Simulation summary

1. amorphous In-Zn oxide (In:Zn = 2:1), O atom (bonded to 2 In and 2 Zn; 3.97 Å from the defect) at interstitial H (charge -1; as H on metal; nearest metals Zn at 2.0 Å, In at 2.0 Å, Zn at 2.0 Å, Zn at 2.3 Å and Zn at 3.1 Å): r²SCAN (remark: such values missed their lab check; a learned potential made the glass; it may ionize in a larger cell; usually not the lowest form at this charge) NQCC C_Q for ¹⁷O 2.73 MHz, electric field gradient asymmetry parameter 0.89